A pair made of Zn-site Si and Zn-site Mg (Si_Zn–Mg_Zn) in wurtzite zinc oxide (charge +2, Cs symmetry, local vibrational mode: the 2nd highest of 9 found about its light atoms) was studied in DFT (r2SCAN) (remark: its lab check passed, but had no case like this; further local modes may be missing), where its ²⁸Si→³⁰Si isotope shift of the harmonic frequency for the defect's Si atom equals -12.7 cm⁻¹.